Calculated properties

| crystal | space group | functional | remark | result |
|---|---|---|---|---|
| La12Ni6Ge | Im-3, no. 204 | r2SCAN | - | nearest neighbours (Ni–Ni) 2.57 Å; nearest neighbours (La–Ni) 2.76 Å; nearest neighbours (La–Ge) 3.63 Å |
| Ti2Nb3Zn2 | C2/m, no. 12 | r2SCAN | - | net moment 0.29 μB per atom |
| K3CuP2S7 | P21/c, no. 14 | r2SCAN+rVV10 shifted to the HSE06 gap | - | refractive index at long wavelengths 2.09; electronic permittivity 4.37; refractive index at 589 nm 2.17; birefringence at long wavelengths 0.096; birefringence at 589 nm 0.125; Abbe number 18 |
| C28H20N2 | P-1 | r2SCAN+rVV10 | - | hole mass (at 5° from b) 2.8 m_e; hole mass (at 21° from the normal to the ab plane) 26 m_e |
| KLi2PSe4 | I-42m, no. 121 | r2SCAN+rVV10 | - | shear modulus 15.7 GPa; Young's modulus 39.7 GPa; Poisson ratio 0.27; density 3.42 g/cm³; hydrostatic bulk modulus 27.4 GPa; universal anisotropy index 0.32 |
| Cs2Th(PO4)2 | I41/amd, no. 141 | r2SCAN | - | volume 17.7 Å³ per atom |
| Ti6MoBi2 | P-62m | r2SCAN | - | electrons per atom (filled shells, Bi 6p) 3.8; band centre from the Fermi level (filled shells, Bi 6p) -3.76 eV |
| RbKCdSn | Amm2, no. 38 | r2SCAN | - | electron mass (along a) 0.31 m_e; electron mass (along b) 0.62 m_e; electron mass (along c) 1.6 m_e |
| Mn3Pd12Te | P4/mmm | r2SCAN | - | sizes of spin moments (with spin-orbit coupling, Mn) 4.18 μB; net spin moment (with spin-orbit coupling) 14.93 μB per formula unit |
| PaHfMoO6 | P-31c, no. 163 | r2SCAN+U | - | electrons per atom (filled shells, Mo 4d) 4.0; band centre from the valence band top (filled shells, Mo 4d) -2.33 eV; electrons per atom (filled shells, O 2p) 4.8; band centre from the valence band top (filled shells, O 2p) -3.11 eV |
| K4PaU3Se8 | R-3m | r2SCAN+rVV10 | - | computed band gap 0.00 eV |
| Mg2PdAu | P4/mmm, no. 123 | r2SCAN | - | nearest neighbours (Mg–Au) 2.78 Å; nearest neighbours (Mg–Pd) 2.78 Å |
| Ca2Fe(BO3)2 | P-1, no. 2 | r2SCAN+U | - | bulk modulus 114 GPa |
| InGa3Sb4 | P-43m | r2SCAN+rVV10 | - | electrons per atom (filled shells, In 5s) 1.1; band centre from the valence band top (filled shells, In 5s) -6.11 eV; electrons per atom (filled shells, In 5p) 1.9; electrons per atom (filled shells, Ga 4s) 1.2; band centre from the valence band top (filled shells, Ga 4s) -6.98 eV; electrons per atom (filled shells, Ga 4p) 2.0 |
| Zn11In3 | Immm, no. 71 | r2SCAN | - | colour CIELAB (L*) 95; colour CIELAB (a*) 0.00; colour CIELAB (b*) -1; colour CIELAB (C*) 1 |
| Mn2FeI6 | C2/m, no. 12 | r2SCAN+U+rVV10 | - | largest spin moment within a sphere 4.62 μB |
| Tl2NdTbSe4 | P2/m, no. 10 | r2SCAN+rVV10 shifted to the HSE06 gap | 4f levels left out | computed onset above band gap 1.10 eV; onset of direct absorption at 10 per μm 3.46 eV; direct absorption at 589 nm 0.027 per μm; efficiency of an ideal solar cell 0.5 μm thick by direct absorption 5.6 % |
| CsYSnBr6 | P312, no. 149 | r2SCAN+SOC | - | valence spin splitting 69 meV; conduction spin splitting 230 meV |
| ScCo4Ga8 | I4/mmm, no. 139 | r2SCAN | - | plasma frequency 2.83 eV; rms Fermi velocity 2.66 ×10⁵ m/s; resistivity times mean free path 18.4 ×10⁻¹⁶ Ω m²; lowest plasma frequency 2.71 eV; highest plasma frequency 2.89 eV; resistivity times mean free path along best axis 18.0 ×10⁻¹⁶ Ω m² |
| LiLaSb2 | P4/nmm, no. 129 | r2SCAN+rVV10 | - | interband ε2 (3 eV) 14; interband ε2 (5 eV) 8.2 |
| La2Ni4PdP3 | P-4m2, no. 115 | r2SCAN | - | unscreened plasma energy of free electrons 3.16 eV; least unscreened plasma energy over polarisations 1.85 eV; lowest plasmon 15.09 eV; sunlight absorbed by an opaque piece 49 %; daylight through a 10 nm film 30 %; width of hyperbolic range 0.00 eV |
| La3Y2TaN6 | C2/m, no. 12 | r2SCAN | - | absorption of a small sphere in water (400 to 700 nm) 10 μm²/μm³; absorption of a small sphere in water (700 to 1350 nm) 23 μm²/μm³ |
| Li4HgAs2 | R-3m, no. 166 | r2SCAN shifted to the HSE06 gap | - | computed onset above band gap 1.02 eV; onset of direct absorption at 10 per μm 2.63 eV; direct absorption at 589 nm 1.0 per μm; efficiency of an ideal solar cell 0.5 μm thick by direct absorption 10.0 % |
| Ti(HPO3)2 | P-3, no. 147 | r2SCAN+U+rVV10 | - | nearest neighbours (H–P) 1.39 Å; nearest neighbours (P–O) 1.53 Å; nearest neighbours (Ti–O) 1.94 Å |